Simulation summary

## N-incorporated SiO₂ on 4H-SiC(112̄0), O atom (bonded to 1 C at 1.41 Å and 1 Si at 1.64 Å with an angle of 133°; bonded to the added C; 0.3 Å into the amorphous SiO2 from the interface) at C on Si's site (charge 0; 0.9 Å into the 4H-SiC from the interface) in a stack
HSE06 ΔSCF results
remark: atoms' shifts narrowly missed their lab check; one small model of the interface
core-level O 1s binding-energy shift (relative to the same atom without the defect): 0.19 eV

## OH-terminated bixbyite In₂O₃(111) with a bridging OH density of 3.4 nm⁻², O atom (in C9H21O3Ti; bonded to C and Ti) of the adsorbed product of the step O-H* + Ti(OiPr)4 → O-Ti(OiPr)3* + iPrOH, surface concentration Γ = 0.56 nm⁻²
PBEsol ΔSCF on r2SCAN+rVV10 geometries results
remark: not checked against measurements; the product may have lower forms
core-level O 1s binding-energy shift (relative to O bonded to C and Ti in gaseous Ti(OiPr)4): -0.24 eV